| formula | space group | functional | energy relative to the composition-weighted average of Mg$_2$Rh and Mg$_2$Au in their I4/mmm forms [meV per atom] |
|---|---|---|---|
| AuMg$_4$Rh | P2/m | PET-MAD-S 1.6 (machine-learned potential) | 25.54 |